First-principles data

| compound | symmetry | theory | enthalpy of formation [eV per atom] |
|---|---|---|---|
| monoclinic Pt2Sr3Ge4 | C2/m, no. 12 | r2SCAN | -0.8 |
| monoclinic C5H6O4Zn | P2/c, no. 13 | r2SCAN+rVV10 | -0.7 |
| monoclinic C6H4HgN4S2 | C2/c, no. 15 | r2SCAN+rVV10 | 0.1 |
| monoclinic YLa2SrSe4 | P2/m, no. 10 | r2SCAN+rVV10 | -2.2 |
| orthorhombic FeMoWB2 | Imm2, no. 44 | r2SCAN | -0.4 |
| rhombohedral Al2IrSr2 | R-3m, no. 166 | r2SCAN | -0.5 |
| orthorhombic Sc6SiTe2 | Pnma, no. 62 | r2SCAN | -0.9 |
| tetragonal AgCsO | I4/mmm, no. 139 | r2SCAN+rVV10 | -0.9 |
| La2NiCuSi4 | Amm2 | r2SCAN | -0.7 |
| Sc3Zr3Al2 | Pmmm | r2SCAN | -0.3 |
| tetragonal Co4Ba3Si16 | I4/mmm, no. 139 | r2SCAN | -0.2 |
| orthorhombic Au8NiMg2 | Immm, no. 71 | r2SCAN | -0.2 |
| hexagonal Pt3SrSi2 | P6/mmm, no. 191 | r2SCAN | -0.9 |
| monoclinic La6CBi3 | P2_1/c, no. 14 | r2SCAN+rVV10 | -0.8 |
| monoclinic GaYRb2Br6 | P2_1/c, no. 14 | r2SCAN+rVV10 | -1.8 |
| tetragonal AuPtPd6 | P4/mmm, no. 123 | r2SCAN | 0.0 |